We ran r2SCAN on Cr2Au3Cu in P4/mmm (remark: not the ground state) and found that its density of states within about 0.2 eV of the Fermi level is 0.482 states/eV per atom, its spin polarisation near the Fermi level is 26.64 % and its largest spin moment on one atom is 3.835 μB. We ran WC on CoPd2 in Immm and found that its density of states within about 0.2 eV of the Fermi level is 0.939 states/eV per atom, its mean Fermi velocity is 3.318 10⁵ m/s, its spin polarisation near the Fermi level is -70.97 % and its largest spin moment on one atom is 2.049 μB. We ran r²SCAN+D3(BJ) on S in P41212 (at 4 GPa) (remark: doubtful) and found that its density of states within about 0.2 eV of the Fermi level is 0.438 states/eV per atom. When ZrAgAl in P-62m is calculated with r2SCAN, the density of states within about 0.2 eV of the Fermi level is 0.357 states/eV per atom, the shear modulus (Hill average) is 58.70 GPa, the Young's modulus (Hill average) is 151.7 GPa, the elastic constant C11 is 189.5 GPa, the elastic constant C12 is 79.68 GPa and the elastic constant C13 is 95.29 GPa. We ran AM05 on U2W in I4/mmm and found that its density of states within about 0.2 eV of the Fermi level is 2.295 states/eV per atom and its mean Fermi velocity is 2.218 10⁵ m/s. We ran HSE06 on MoPt3Si5 in P3m1 and found that its density of states within about 0.2 eV of the Fermi level is 0.358 states/eV per atom. When ZrAgPb in I4/mmm is calculated with WC, the density of states within about 0.2 eV of the Fermi level is 0.365 states/eV per atom. When Mn3Ga in P63/mmc is calculated with HSE06, the density of states within about 0.2 eV of the Fermi level is 0.396 states/eV per atom, the spin polarisation near the Fermi level is -46.64 % and the largest spin moment on one atom is 3.321 μB. As measured, Mn3Ga (D0_22, I4/mmm) has an ordered moment of 3.29 μB (for Mn, 2b site, total magnitude, tilted 21 deg from c-axis, neutron diffraction). We ran PBEsol on Fe2Cu4InGa in P4/mmm (cell parameters taken from Fe2Rh4InGa) and found that its density of states within about 0.2 eV of the Fermi level is 0.978 states/eV per atom, its spin polarisation near the Fermi level is -70.90 %, its largest spin moment on one atom is 2.791 μB, its magnetocrystalline anisotropy (positive for an easy axis) is 0.011 meV/atom, its magnetocrystalline anisotropy per volume (positive for an easy axis) is 0.132 MJ/m³ and its orbital moment of the most magnetic element is 0.107 μB. When NbVRu3Pb2 in R3m is calculated with PBEsol, the density of states within about 0.2 eV of the Fermi level is 0.162 states/eV per atom. We ran PBEsol+D3 on Cu2HgGeSeTe3 in Cm (cell parameters taken from Cu2HgGeSTe3) and found that its density of states within about 0.2 eV of the Fermi level is 0.069 states/eV per atom. When TaMnPt6 in P4/mmm is calculated with PBEsol, the density of states within about 0.2 eV of the Fermi level is 0.501 states/eV per atom, the spin polarisation near the Fermi level is 21.69 %, the largest spin moment on one atom is 3.937 μB, the orbital moment of the most magnetic element is 0.031 μB, the shear modulus (Hill average) is 114.9 GPa and the Young's modulus (Hill average) is 301.5 GPa. When TiVCSi in P-3m1 (ε_[0001] = -2.4%, uniaxial) is calculated with r²SCAN+rVV10, the density of states within about 0.2 eV of the Fermi level is 0.429 states/eV per atom, the energy relative to the unstrained cell is 6.309 meV/atom and the uniaxial stress, positive in tension is -7.178 GPa. When CoPt2PdGe4 in Pm is calculated with r2SCAN, the density of states within about 0.2 eV of the Fermi level is 0.305 states/eV per atom. When FeRu4In5 in P4/mmm is calculated with PBEsol+SOC, the density of states within about 0.2 eV of the Fermi level is 1.124 states/eV per atom, the largest spin moment on one atom is 2.169 μB and the largest orbital moment on one atom, in size is 0.126 μB. When Ti2InN in P63/mmc (ε_[1-100] = -2.4%, uniaxial) is calculated with PBEsol, the density of states within about 0.2 eV of the Fermi level is 0.502 states/eV per atom, the energy relative to the unstrained cell is 5.722 meV/atom and the uniaxial stress, positive in tension is -5.729 GPa.